| compound | case | functional | remark | initial-state chemical shift of the O 1s binding energy from its mean in the defect-free film [eV] | initial-state ΔBE(O 1s) vs. the same atom without the defect [eV] |
|---|---|---|---|---|---|
| amorphous Ga2O3 | O atom (bonded to 3 Ga; 3.74 Å from the defect) at interstitial H (charge +1; as a hydroxyl; nearest metals Ga at 2.4 Å, Ga at 2.5 Å, Ga at 2.7 Å, Ga at 3.0 Å and Ga at 3.5 Å) | r2SCAN | not checked against measurements; a learned potential made the glass; includes a lasting rearrangement of the glass; without the cell's charged background, about 0.2 eV higher per unit of positive charge; with the core hole its sign may differ | -0.72 | -0.01 |
| amorphous ternary oxide containing indium and gallium in a mole ratio of 1 to 1 | O atom (bonded to 3 Ga; 3.19 Å from the defect) at interstitial H (charge +1; as a hydroxyl; nearest metals Ga at 2.4 Å, Ga at 2.5 Å, Ga at 2.5 Å, Ga at 2.6 Å and In at 3.2 Å) | r2SCAN | not checked against measurements; a learned potential made the glass; without the cell's charged background, about 0.2 eV higher per unit of positive charge; with the core hole its sign may differ | 0.05 | 0.04 |
| amorphous indium gallium zinc oxide with an atomic ratio of In:Ga:Zn = 2:1:3 | O atom (bonded to 1 Ga and 2 Zn; 1.62 Å from the defect) at interstitial H (charge +1; as a hydroxyl; nearest metals Ga at 2.2 Å, Zn at 2.4 Å, Zn at 2.6 Å, Ga at 2.9 Å and In at 2.9 Å) | r2SCAN | not checked against measurements; a learned potential made the glass; without the cell's charged background, about 0.2 eV higher per unit of positive charge; with the core hole its sign may differ | 0.19 | 0.42 |
| a-InGaZnO4 | O atom (bonded to 1 In, 1 Ga and 3 Zn; 2.65 Å from the defect) at an O vacancy holding one H (charge -1; as H on metal; the missing O was bonded to 1 Ga and 3 Zn; nearest metals Zn at 1.6 Å, Zn at 1.8 Å, Ga at 1.9 Å, Zn at 2.0 Å and In at 3.4 Å) | r2SCAN | not checked against measurements; a learned potential made the glass; metals trap two of the electrons, and in HSE06 such forms are almost never as stable as charge +1; without the cell's charged background, about 0.2 eV higher per unit of positive charge; with the core hole its sign may differ | 0.00 | -0.22 |
| amorphous indium gallium zinc oxide with an atomic ratio of In:Ga:Zn = 2:3:1 | O atom (bonded to 3 In; 2.18 Å from the defect) at an O vacancy (charge +2; the missing O was bonded to 2 In, 1 Ga and 1 Zn; nearest metals In at 2.1 Å, Ga at 2.2 Å, In at 2.3 Å, Zn at 2.6 Å and In at 3.2 Å) | r2SCAN | not checked against measurements; a learned potential made the glass; without the cell's charged background, about 0.2 eV higher per unit of positive charge; with the core hole its sign may differ | 0.27 | 0.18 |
| amorphous ternary oxide containing indium and gallium in a mole ratio of 2 to 1 | O atom (bonded to 2 In and 1 Ga; to 3 In and 1 Ga without the defect; 3.26 Å from the defect) at an O vacancy holding one H (charge -1; as H on metal; the missing O was bonded to 4 In; nearest metals In at 2.0 Å, In at 2.2 Å, In at 2.4 Å, In at 2.6 Å and Ga at 3.4 Å) | r2SCAN | not checked against measurements; a learned potential made the glass; it may ionize in a larger cell; metals trap two of the electrons, and in HSE06 such forms are almost never as stable as charge +1; includes a lasting rearrangement of the glass; without the cell's charged background, about 0.2 eV higher per unit of positive charge; with the core hole its sign may differ | -0.43 | -0.47 |
| amorphous ternary oxide containing indium and gallium in a mole ratio of 1 to 2 | O atom (bonded to 3 Ga; 3.43 Å from the defect) at an O vacancy holding one H (charge -1; as H on metal; the missing O was bonded to 1 In and 3 Ga; nearest metals Ga at 1.7 Å, Ga at 1.9 Å, Ga at 2.2 Å, In at 2.5 Å and Ga at 3.4 Å) | r2SCAN | not checked against measurements; a learned potential made the glass; it may ionize in a larger cell; metals trap two of the electrons, and in HSE06 such forms are almost never as stable as charge +1; without the cell's charged background, about 0.2 eV higher per unit of positive charge; with the core hole its sign may differ | -0.64 | 0.16 |
| amorphous ternary oxide containing indium and zinc in a mole ratio of 1 to 5 | O atom (bonded to 2 In and 1 Zn; 3.62 Å from the defect) at an O vacancy (charge 0; the missing O was bonded to 1 In and 3 Zn; nearest metals Zn at 1.5 Å, Zn at 2.0 Å, Zn at 2.4 Å, In at 2.5 Å and Zn at 3.1 Å) | r2SCAN | not checked against measurements; a learned potential made the glass; with the core hole its sign may differ | -0.15 | 0.14 |
| amorphous ternary oxide containing gallium and zinc in a mole ratio of 2 to 1 | O atom (bonded to 2 Ga and 1 Zn; 3.26 Å from the defect) at an O vacancy holding one H (charge -1; as H on metal; the missing O was bonded to 2 Ga and 1 Zn; nearest metals Ga at 1.8 Å, Ga at 1.9 Å, Ga at 3.1 Å, Ga at 3.1 Å and Zn at 3.3 Å) | r2SCAN | not checked against measurements; a learned potential made the glass; metals trap two of the electrons; without the cell's charged background, about 0.2 eV higher per unit of positive charge; with the core hole its sign may differ | -0.12 | 0.09 |
| amorphous ternary oxide containing gallium and zinc in a mole ratio of 1 to 2 | O atom (bonded to 1 Ga and 3 Zn; 3.25 Å from the defect) at an O vacancy (charge +2; the missing O was bonded to 1 Ga and 3 Zn; nearest metals Ga at 1.8 Å, Zn at 2.2 Å, Zn at 2.3 Å, Zn at 2.3 Å and Zn at 3.1 Å) | r2SCAN | not checked against measurements; a learned potential made the glass; without the cell's charged background, about 0.2 eV higher per unit of positive charge; with the core hole its sign may differ | 0.39 | 0.18 |
| amorphous ternary oxide containing indium and gallium in a mole ratio of 1 to 5 | O atom (bonded to 3 Ga; 2.48 Å from the defect) at interstitial H (charge -1; as H on metal; nearest metals Ga at 1.6 Å, Ga at 1.9 Å, Ga at 2.6 Å, Ga at 2.9 Å and Ga at 3.0 Å) | r2SCAN | not checked against measurements; a learned potential made the glass; usually not the lowest form at this charge; without the cell's charged background, about 0.2 eV higher per unit of positive charge; with the core hole its sign may differ | -0.50 | -0.17 |
| amorphous ternary oxide containing indium and zinc in a mole ratio of 5 to 1 | O atom (bonded to 4 In; 3.99 Å from the defect) at interstitial H (charge +1; as a hydroxyl; nearest metals Zn at 2.4 Å, In at 2.6 Å, Zn at 2.7 Å, In at 2.7 Å and In at 2.8 Å) | r2SCAN | not checked against measurements; a learned potential made the glass; without the cell's charged background, about 0.2 eV higher per unit of positive charge; with the core hole its sign may differ | 0.03 | 0.00 |